formula & case & functional & remark & Mo 3d XPS chemical shift relative to the defect-free host [eV] \\
\hline
2H-molybdenum disulphide & C–N defect pair (C(S)–N(S)), 2H polytype, at the measured lattice, charge -1, atom: Mo with 1 C at 2.02 Å, 1 N at 2.04 Å and 4 S at 2.38 to 2.39 Å, 2.0 Å from the defect & HSE06 ΔSCF on r2SCAN geometries & such values missed their lab check, which had only other elements & -0.57 \\